Calculated properties

With r2SCAN+rVV10, we obtain for KAg2AsSe3S (Cm) a nearest neighbours (As–S) of 2.19 Å, a nearest neighbours (As–Se) of 2.34 Å, a nearest neighbours (Ag–S) of 2.55 Å and a nearest neighbours (K–S) of 3.19 Å.
With DFT (r2SCAN), we obtain for Cr2RhB2 (Immm) a nearest neighbours (B–B) of 1.67 Å, a nearest neighbours (Rh–B) of 2.14 Å and a nearest neighbours (Cr–B) of 2.21 Å.
Calculations on rhombohedral scandium monochloride (R-3m, No. 166) with r2SCAN+rVV10 yield a nearest neighbours (Sc–Cl) of 2.58 Å.
With r2SCAN+rVV10, we obtain for tetragonal RbCaIBr2 (P4mm, No. 99) a nearest neighbours (Ca–Br) of 2.82 Å, a nearest neighbours (Ca–I) of 3.07 Å and a nearest neighbours (Rb–Br) of 3.66 Å.
With DFT (r2SCAN), we obtain for Sc9HfAl2 (P4/mmm) a nearest neighbours (Sc–Sc) of 3.12 Å, a nearest neighbours (Sc–Al) of 3.15 Å and a nearest neighbours (Sc–Hf) of 3.16 Å.
With DFT (r2SCAN), we obtain for monoclinic MgPd3P (P2_1/c, No. 14) a nearest neighbours (Pd–P) of 2.31 Å and a nearest neighbours (Mg–Pd) of 2.67 Å.
Calculations on hexagonal Mg14CuSb (P-6m2, No. 187) with DFT (r2SCAN) yield a nearest neighbours (Mg–Cu) of 3.01 Å, a nearest neighbours (Mg–Mg) of 3.04 Å and a nearest neighbours (Mg–Sb) of 3.13 Å.
Calculations on triclinic C20H31N8O11V3Zn2 (P1, No. 1) with r2SCAN+rVV10 yield a nearest neighbours (O–H) of 0.98 Å, a nearest neighbours (C–H) of 1.08 Å, a nearest neighbours (C–N) of 1.32 Å, a nearest neighbours (V–O) of 1.61 Å and a nearest neighbours (Zn–O) of 1.89 Å.
With DFT (r2SCAN), we obtain for tetragonal Ca5Pd3 (I4/mcm, No. 140) a nearest neighbours (Pd–Pd) of 2.72 Å and a nearest neighbours (Ca–Pd) of 2.99 Å.
Calculations on tetragonal LaAuAsF (P4/nmm, No. 129) with DFT (r2SCAN) yield a nearest neighbours (La–F) of 2.61 Å and a nearest neighbours (Au–As) of 2.74 Å.
With r2SCAN+rVV10, we obtain for monoclinic Na3ScU2Te6 (C2/m, No. 12) a nearest neighbours (Sc–Te) of 2.98 Å, a nearest neighbours (U–Te) of 3.15 Å and a nearest neighbours (Na–Te) of 3.16 Å.
Calculations on tetragonal MgPt4Zn2Ge (P4/mmm, No. 123) with DFT (r2SCAN) yield a nearest neighbours (Pt–Ge) of 2.66 Å, a nearest neighbours (Pt–Zn) of 2.66 Å and a nearest neighbours (Mg–Pt) of 2.76 Å.